{"formula": "Y2SSe2", "sg": "Immm, orthorhombic", "xc": "PBEsol", "formation energy [eV per atom]": -2.0}
{"formula": "ZnYAs", "sg": "P-6m2, hexagonal", "xc": "PBEsol", "formation energy [eV per atom]": -0.8}
{"formula": "PbCu2Ge3As6", "sg": "P1, triclinic", "xc": "PBEsol", "near-Fermi-level density of states (DOS, window half-width ≈ 0.4 eV) [states/eV per atom]": 0.162, "maximum zone-centre vibrational frequency of the computational cell [1/cm]": 266.3, "ΔE_mix vs. Cc CuGe2As3 and Cc CuPb2As3 [meV/atom]": 11.06}
{"formula": "Mn3Fe5", "sg": "R32", "xc": "PBEsol", "remark": "without LO-TO splitting", "highest-frequency Γ mode without LO–TO splitting [1/cm]": 352}